First-principles data

crystal; symmetry; case; experiment; method; remark; static dielectric constant
ZnSiF6; R-3; -; -; r²SCAN; -; 5.6
RbCsAg2Au2P2; C2; -; -; r2SCAN+D3(BJ)-ATM; doubtful; 12.9
MgTe2Zn; No. 26; -; -; r²SCAN; -; 8.8
strontium pyroniobate (Sr2Nb2O7); No. 12; -; Sr2Nb2O7 (Cmc21): static permittivity 48 (at 10 kHz); GGA-PBEsol; -; 11.6
K6OTe2; No. 164; -; -; GGA-PBEsol; -; 9.6
indium monochloride (InCl); No. 63; -; -; GGA-PBEsol; doubtful; 47.3
silver aluminum disulfide (AgAlS2); No. 33; under an applied pressure of 6 GPa; -; r2SCAN+D4; -; 7.5
AlAs2Ga2P; No. 119; ε = +3% along [100], all other strain components zero; -; r²SCAN; -; 12.1
Br6HfNa2; No. 12; -; -; r²SCAN; -; 7.4
BrClLi2; No. 122; -; -; r2SCAN+D3(BJ)-ATM; -; 4.5
N4Sr2TiZr; No. 99; at the lattice parameters of Ba2ZrTiN4; -; GGA-PBEsol; doubtful: two programs disagree under PBEsol; 42.0
Br2Cl2Li2Mg; No. 65; -; -; r2SCAN+D4; -; 11.7
BaCdH2O2At2; Cm; -; -; GGA-PBEsol; -; 9.6
AsCa2NaO; No. 123; -; -; GGA-PBEsol; doubtful; 25.1
AlO6Sr2V; No. 225; -; -; N12; doubtful; 42.8
LuNaO2; No. 194; under an applied pressure of 2 GPa; -; r²SCAN; -; 13.0
MgTe4Zn3; No. 215; (110) plane strained biaxially by +1.5%; -; r²SCAN; -; 10.0
I4LiNa2Tl; No. 65; -; -; GGA-PBEsol; -; 12.8
Br2CaClK; No. 63; -; -; r2SCAN+D3(BJ); -; 5.9
NbO10P2Ta; No. 38; -; -; r²SCAN; -; 25.2
H2SeSr2; No. 139; +6.75% shear deformation between [110] and [001]; -; r2SCAN+D3(BJ); -; 12.0
Ga5N6Sc; No. 8; -; -; r²SCAN; -; 10.6
ScAlPAs; R3m; +1% biaxial strain in the (11-20) plane, other dimensions held; -; r²SCAN; -; 11.5
FrGaO2; I-42d; -; -; GGA-PBEsol; -; 13.8